DFT results

Calculations on a surface Mo atom (bonded to O and 10 Mo, and to C of the adsorbate; 1.1 Å below the adsorbate-free surface's top heavy atom; one of 2 alike) beside the adsorbed product of the step InMe3 → InMe2* + Me* on (110) surface of molybdenum with a 2×1 superstructure of oxygen in threefold hollows at half-monolayer coverage (coverage 0.89 per nm²) with r2SCAN ΔSCF on r2SCAN+rVV10 geometries (remark: its lab check passed, but had no case like this; the product may have lower forms) yield an E_B(Mo 3d5/2) (E_F = 0, calibrated to one experimental line) of 228.10 eV, a ΔE_B(Mo 3d5/2) relative to the substrate line of 0.21 eV, a Mo 3d5/2 initial-state shift vs. the substrate line of 0.35 eV and a ΔBE_final(Mo 3d5/2) vs. substrate peak of -0.14 eV.